Calculations on BaSr [I4_1/amd] with HSE06 (remark: doubtful: it includes the strain energy of another functional's geometry) yield an E_form of 0.01 eV per atom. With r²SCAN, we obtain for HfCrAs [P-62m] an E_form of -0.57 eV per atom.